DFT results

HSE06 gives the (001) LiCaAs surface (Pnma, orthorhombic) (7.8 Å thick) an electron affinity of 1.71 eV.

PBEsol predicts that the neutral Te_S defect in a sheet of In3Ga3STe5 (60-site supercell) (remark: doubtful) has an electron affinity of 3.90 eV.